DFT results

## clean Au(111) surface, Cl atom (bonded to 3 Au of the surface) of the adsorbed product of the step MoCl5 → MoCl4* + Cl*, θ = 0.86 nm⁻²
r2SCAN on r2SCAN+rVV10 geometries results
remark: the real surface's full reconstruction is left out; the product may have lower forms
net Bader charge of the chlorine atom in the ground state: -0.41 e
final-state Bader charge of Cl, including the core-hole charge: 0.03 e
Bader electrons gained by the adsorbate upon core-hole creation (overestimates the charge transfer): 0.63

## hydroxylated wurtzite ZnO(0001), with 5.6 bridging OH per nm², Cl atom (in ClHOSn; bonded to Sn) of the adsorbed product of the step O-SnCl3* + H2O → O-SnCl2(OH)* + HCl (earlier: SnCl4 binds at O-H and loses Cl as HCl), coverage 0.92 per nm²
r2SCAN on r2SCAN+rVV10 geometries results
remark: the slab has an unscreened polarization field; the product may have lower forms
net Bader charge of the chlorine atom in the ground state: -0.56 e

## zinc-blende ZnS (F-43m, No. 216), Cl–Na defect pair (Cl_S–Na_Zn), charge 0, atom: Cl with 3 Zn at 2.50 Å and 1 Na at 2.55 Å, part of the defect
DFT-r2SCAN results
net Bader charge on Cl in the ground state: -0.69 e

## bare Rh(111), Cl atom (in ClGa; bonded to Ga) of reacted GaCl3 (split into ClGa (on Rh) and 2 × Cl (on Rh)), coverage 1.01 per nm²
r2SCAN on r2SCAN+rVV10 geometries results
remark: other products may be lower; a charge-transfer final state, so the main line may lie higher
final-state Bader charge of Cl, including the core-hole charge: 0.06 e
Bader electrons gained by the adsorbate upon core-hole creation (overestimates the charge transfer): 0.81

## bare Cu(111), Cl atom (in Cl3W; bonded to W; one of 3 alike) of the adsorbed product of the step WCl4* → WCl3* + Cl* (earlier: WCl5 dissociates at its bond to Cl), coverage 1.14 per nm²
r2SCAN on r2SCAN+rVV10 geometries results
remark: the product may have lower forms
net Bader charge of the chlorine atom in the ground state: -0.50 e
final-state Bader charge of Cl, including the core-hole charge: 0.00 e
Bader electrons gained by the adsorbate upon core-hole creation (overestimates the charge transfer): 0.80
peak-to-peak variation of the initial-state chlorine 2p3/2 shift among like atoms: 0.27 eV

## surface of dried amorphous SiO2, with exposed Si atoms under strain and 1.4 free OH per square nanometre, Cl atom (bonded to Hf, and to Si of the surface; Cl-Hf 2.65 Å, Cl-surface Si 2.21 Å) of intact adsorbed HfCp2Cl2, θ = 0.69 nm⁻²
r2SCAN on r2SCAN+rVV10 geometries results
remark: one small patch, and a learned potential made the glass; the surface is metastable, as it has a lower form
net Bader charge of the chlorine atom in the ground state: -0.71 e
final-state Bader charge of Cl, including the core-hole charge: -0.01 e
Bader electrons gained by the adsorbate upon core-hole creation (overestimates the charge transfer): 0.14

## (OH + H)/AlN(10-10) (one Al-OH bond per top Al, one N-H bond per top N), Cl atom (bonded to Ti; one of 4 alike) of intact adsorbed TiCl4, θ = 1.08 nm⁻²
r2SCAN on r2SCAN+rVV10 geometries results
remark: the surface is metastable, as it has a lower form
net Bader charge of the chlorine atom in the ground state: -0.60 e
final-state Bader charge of Cl, including the core-hole charge: 0.05 e
Bader electrons gained by the adsorbate upon core-hole creation (overestimates the charge transfer): 0.13
peak-to-peak variation of the initial-state chlorine 2p3/2 shift among like atoms: 0.30 eV

## additional Cl atom in a-Ta50Si20N30, in one cell, at the highest saddle of the easiest endless path, with nearby atoms Ta 2.50, Si 2.54, Ta 2.54, N 2.56, Si 2.60, Ta 2.62, N 2.65 Å away
DFT-r2SCAN results
remark: a learned potential made the glass
Cl Bader charge: -0.77 e
approximate V̄_Cl per atom: 23.5 Å^3
largest displacement magnitude among host atoms (on Si): 1.47 Å

## Mo(110)-(2×1) with 0.5 ML of O in threefold hollow sites, Cl atom (bonded to W; Cl-W 2.29 Å) of intact adsorbed WCl5, θ = 0.89 nm⁻²
r2SCAN on r2SCAN+rVV10 geometries results
remark: partly dissociated, with a bond stretched by over 18%; at best metastable, as a reacted form is lower; may include a change of magnetic state
final-state Bader charge of Cl, including the core-hole charge: 0.06 e
Bader electrons gained by the adsorbate upon core-hole creation (overestimates the charge transfer): 0.68